First-principles data

AlMe2(OiPr) adsorbed on θ-TaN(0001), with a full layer of NH in the places of the next N, molecular adsorbate, areal density 1.12 nm⁻² by r2SCAN+rVV10 (remark: an idealized termination) -> shortest bond from adsorbate Al to surface N 2.00 Å, shortest hydrogen bond (N-H···O, from the surface's H to the acceptor) 1.77 Å, largest change in Al-O bond length on adsorption 0.070 Å, largest change in Al-C bond length on adsorption 0.057 Å